First-principles data

Calculations on C<sub>34</sub>H<sub>24</sub>Se<sub>2</sub> [C2/c] with HSE06+D3(BJ) yield a formation energy of 0.06 eV/atom. With HSEsol, we obtain for Sc<sub>2</sub>TaCo intermetallic [Imm2] (-1% (010) biaxial strain) a calculated band gap of 0.00 eV.